We ran EV93 on AlRuCo3Ti3 (space group C222_1, orthorhombic) and found that its electronic density of states near the Fermi level (within about 0.4 eV) is 0.570 states/eV per atom, its spin polarization near the Fermi level is 56.02 % and its maximum local spin moment is 0.982 Bohr magnetons.
We ran DFT (PBEsol) on strontium iodide (SrI2) (space group P6_3/mmc, hexagonal) and found that its formation energy from the elements is -1.72 eV/atom. In experiments on SrI2 (Pbca), the formation enthalpy is -135.5 kcal/mol (298 K).
We ran r2SCAN meta-GGA on Pd4RuFe3Sc8 (space group I4/mmm, tetragonal) (at 3 gigapascals) and found that its lattice constant a is 6.382 Å, its cell parameter along the c axis is 12.70 Å, its crystal density is 6.767 g cm⁻³, its average distance from each atom to its closest neighbor is 2.720 Å, its shortest bond length from Sc to its first coordination sphere is 2.683 Å and its distance from Sc to its farthest first-shell neighbor is 3.383 Å.
We ran r²SCAN+D3(BJ) on V4TiC5 (space group R-3m) (-2% biaxial strain in the (0001) plane) and found that its electronic density of states near the Fermi level (within about 0.2 eV) is 0.401 states/eV per atom, its elastic strain energy is 15.90 meV atom⁻¹ and its direction-averaged in-plane stress σip (positive for tension) is -14.60 GPa.
We ran r2SCAN meta-GGA on AlCr5Si4 (space group P4/mmm, tetragonal) and found that its formation energy from the elements is -0.02 eV/atom.
We ran r2SCAN meta-GGA on MnLa2ZnO6 (space group R-3, rhombohedral) and found that its formation energy from the elements is -2.90 eV/atom.
We ran DFT (PBEsol) on GeS2 (space group I-42d) and found that its theoretical direct band gap is 2.538 eV.
When Al3As2Sb (space group P31m, trigonal) is calculated with DFT (PBEsol), the theoretical direct band gap is 0.798 eV.
We ran PET-OMat-S (machine-learned potential) on Mn2YO6 (space group P-31m, trigonal) and found that its C44 is 71.13 GPa, its Poisson's ratio (Voigt–Reuss–Hill average) is 0.320, its polycrystalline longitudinal sound velocity is 6.912 km/s, its speed of sound (shear waves, polycrystal) is 3.555 km/s and its Debye temperature from elastic constants is 522.3 K.
We ran DD-PBE0 on zincblende aluminum nitride (at 6 gigapascals) and found that its theoretical electronic band gap is 5.07 eV. When AlN (zinc blende, F-43m) at ambient pressure is measured, the band gap is 5.34 eV (indirect).
We ran r2SCAN meta-GGA on BaVAs2O8 (space group C2/m) (+1% biaxial strain in the (001) plane, other dimensions held) and found that its maximum local spin moment is 0.993 Bohr magnetons, its elastic strain energy is 1.239 meV atom⁻¹ and its direction-averaged in-plane stress σip (positive for tension) is 1.774 GPa.
We ran PBEsol+DMFT on Al3CoPt2Hf3 (space group P-62m, hexagonal) and found that its largest paramagnetic-state d-shell local moment at long times is 0.162 Bohr magnetons, its maximum equal-time d-shell moment is 1.368 Bohr magnetons and its quasiparticle mass renormalisation is 1.088.